DFT results

[r²SCAN+rVV10] bare Cu(111), reaction AlMe2(OiPr) → AlMe(OiPr)* + Me* (AlMe2(OiPr) = isopropoxodimethylaluminium), 0.88 nm² cell (remark: not checked against measurements): energy change of reaction from isolated reactants to adsorbed products = -1.48 eV
[r²SCAN+rVV10] α-cristobalite SiO2(101) with 4.9 single silanols per nm², reaction OH* + aniline → NHPh* + H2O, 1.63 nm² cell (remark: not checked against measurements): energy change of reaction from isolated reactants to adsorbed products = 0.08 eV, ΔE_rxn (separated reactants → separated products) = 0.70 eV, ΔE_rxn (separated reactants → separated products, surface annealed) = 0.17 eV, gaseous product desorption energy = 0.62 eV
[rev-vdW-DF2] the reaction Al(CH3CH(CH3)O)(N(CH3)2)2* → Al(N(CH3)2)2* + CH3CH(CH3)O* on Al-terminated γ-TiAl(110) (remark: this method puts whole depositions too far uphill): ΔE_rxn (species adsorbed separately) = 0.05 eV
[RPBE//rev-vdW-DF2] dissociation step *cyclo[CH(SiI)CHCHCHCH] → *C5H5 + *SiI on TiSi(210) (Si-terminated, axes b < c < a) (remark: not checked against measurements): ΔE_rxn (species adsorbed separately) = -0.18 eV
[r²SCAN+rVV10//rev-vdW-DF2] CH3C(C)O(ads) → CH3CO(ads) + C(ads) on Ir(111) (remark: not checked against measurements): ΔE_rxn (species adsorbed separately) = -0.36 eV
[optB88-vdW//rev-vdW-DF2] CH3CC* → CH2CC* + H* on Mo(111) (remark: not checked against measurements): ΔE_rxn (species adsorbed separately) = -0.37 eV
[rev-vdW-DF2] the reaction Ir(Me-amd)(CO)2* + H* → Ir(CO)2* + HMe-amd* on Al/Ir-terminated IrAl(110), HMe-amd: N,N'-dimethylacetamidine, Me-amd: N,N'-dimethylacetamidinate (remark: this method puts whole depositions too far uphill): ΔE_rxn (species adsorbed separately) = 0.10 eV
[RPBE//rev-vdW-DF2] the reaction Ru(dmbd)(CO)3* → Ru(dmbd)(CO)2* + CO* on Al-terminated RuAl(100), dmbd: 2,3-dimethylbutadiene (remark: this method puts whole depositions too far uphill): ΔE_rxn (species adsorbed separately) = -1.13 eV